First-principles data

AlLa₂ScO₆ (R-3, rhombohedral) by WC → computed E_gap 4.39 eV
ordered Mg₀.₈Zn₀.₂O (Immm, orthorhombic), (001) surface plane, 22.4 Å thick film by DFT-PBEsol → computed minimum direct band gap 1.912 eV